Calculated properties

Q: What does PBEsol+DMFT give for a (1 1 0) slab of Y₂CoAl (P4/mmm) (d_slab = 9.6 Å)?
A: The maximum dynamically screened moment of a d shell in the paramagnetic state is 0.730 μ_B, the largest instantaneous d-shell moment m_inst is 1.589 μ_B and the ratio of the quasiparticle effective mass to the band mass is 1.642.